Computed values

Task: estimate the HSE06-D3(BJ)//r2SCAN+rVV10 result for the etch step (*O)2SiF2 + CF3(g) → (*O)SiF2(CF3) + *O• (CF3• breaking the Si-O back bond, from the Si side) on a-SiO2 with 4.1 F atoms/nm² (initial-state bond distances from one Si at the site: 1.56 and 1.58 Å to F, 1.60 and 1.61 Å to O, with the 1.61 Å bond breaking, surface cell of 1.45 nm²) (remark: this method missed its lab check on barriers; a lower path may exist; one patch of a glass that a learned potential made; one site of one small amorphous model; semilocal DFT tends to lower or remove radicals' barriers; the surface is metastable, as it has a lower form).
Answer: activation energy Ea with respect to the adsorbed reactant state 2.83 eV, E(TS) − E(separated reactants) 2.73 eV, energy barrier for the reverse reaction 0.11 eV and overall Ea (max. rise from any state to a later state) 2.83 eV

Q: What does rev-vdW-DF2//r2SCAN+rVV10 give for the reaction SiMe3(NMe2) → SiMe3* + NMe2* (dissociative adsorption) on bare Pt(111) surface (lateral cell area of 1.07 nm²) (remark: r2SCAN+rVV10 missed its lab check on barriers; its electronic state is in doubt)?
A: The energy barrier measured from the adsorbed state is 0.97 eV, the apparent activation energy (TS relative to the separated reactants) is -0.23 eV, the activation energy for the back reaction is 0.75 eV and the energetic span of the reaction path (largest rise from any state to a later one) is 0.97 eV.